DFT results

| Compound | Space group | Functional | Result |
|---|---|---|---|
| Ti2ZrScP2 | I4mm | MACE-MPA-0 (machine-learned potential) | energy of formation -1.16 eV per atom |
| SnNiSc | F-43m | MACE-MPA-0 (machine-learned potential) | longitudinal speed of sound in a polycrystal 4.519 km/s; transverse speed of sound in a polycrystal 2.303 km/s; elastic Debye temperature 284.5 K |